DFT results

| compound | space group | theory | lowest zone-center optical phonon frequency (negative if imaginary) [1/cm] |
|---|---|---|---|
| ZrVO4 | Pc | DFT (r2SCAN) | 137.8 |